Task: estimate the r2SCAN+U result for Rb2LiMoF6 (Fm-3m, no. 225).
Answer: distance to the next valence band of its spin 0.01 eV

Q: What does r2SCAN give for Fe2HfGe (Fm-3m, no. 225)?
A: The distance to the next valence band of its spin is 0.00 eV.

Task: estimate the r2SCAN+rVV10 result for KCmCl4 (P-1, no. 2).
Answer: distance to the next valence band of its spin 0.00 eV

Task: estimate the r2SCAN+U result for Mg4FeO5 (P-1, no. 2).
Answer: distance to the next valence band of its spin 1.07 eV

Task: estimate the r2SCAN+U result for Ra2CeReO6 (Fm-3m, no. 225).
Answer: distance to the next valence band of its spin 0.48 eV

Task: estimate the r2SCAN+U result for Cs2NiPd3F12 (C2/m, no. 12).
Answer: distance to the next valence band of its spin 0.02 eV

Q: What does r2SCAN+rVV10 give for Tl2LaPuS4 (P2/m)?
A: The distance to the next valence band of its spin is 0.00 eV.

Q: What does r2SCAN give for K3PuNb2O9 (P-3m1)?
A: The distance to the next valence band of its spin is 0.02 eV.

Q: What does r2SCAN+U give for CoAs2O6 (P-31m, no. 162)?
A: The distance to the next valence band of its spin is 0.00 eV.

Q: What does r2SCAN+rVV10 give for Cs2NaCuCl6 (Fm-3m, no. 225)?
A: The distance to the next valence band of its spin is 0.00 eV.

Task: estimate the r2SCAN result for Ga2AlCrS6 (C2/c, no. 15).
Answer: distance to the next valence band of its spin 0.00 eV

Task: estimate the r2SCAN result for Fr2AgCuF6 (I4/mmm).
Answer: distance to the next valence band of its spin 0.14 eV

Q: What does r2SCAN+rVV10 give for CuSbF5 (C2/c)?
A: The distance to the next valence band of its spin is 0.31 eV.

Q: What does r2SCAN give for Ba2NpTiO6 (Fm-3m)?
A: The distance to the next valence band of its spin is 0.05 eV.

Q: What does r2SCAN+U give for thallium cobalt trichloride (P6_3/mmc, no. 194)?
A: The distance to the next valence band of its spin is 0.00 eV.

Task: estimate the r2SCAN result for Sr2LuRuO6 (P21/c).
Answer: distance to the next valence band of its spin 0.12 eV

Q: What does r2SCAN+U+rVV10 give for Rb2NiBr2Cl2 (Cmmm, no. 65)?
A: The distance to the next valence band of its spin is 0.28 eV.

Task: estimate the r2SCAN+U result for CrSn(SO4)2 (C2/m, no. 12).
Answer: distance to the next valence band of its spin 1.22 eV

Q: What does r2SCAN+U give for NiSc2TiO6 (R3, no. 146)?
A: The distance to the next valence band of its spin is 0.00 eV.

Task: estimate the r2SCAN+U+rVV10 result for C8H16CoO12 (P-1, no. 2).
Answer: distance to the next valence band of its spin 0.33 eV

Q: What does r2SCAN+rVV10 give for EuAl2Te4 (P4/nbm)?
A: The distance to the next valence band of its spin is 0.00 eV and the distance to the valence top of the other spin is 1.39 eV.

Task: estimate the r2SCAN result for NaPuO2(CO3) (P63/mmc).
Answer: distance to the next valence band of its spin 0.00 eV

Task: estimate the r2SCAN+U result for SrMnF4 (Cmc2_1, no. 36).
Answer: distance to the next valence band of its spin 0.00 eV

Q: What does r2SCAN give for Cs4IrO5 (I4, no. 79)?
A: The distance to the next valence band of its spin is 0.00 eV.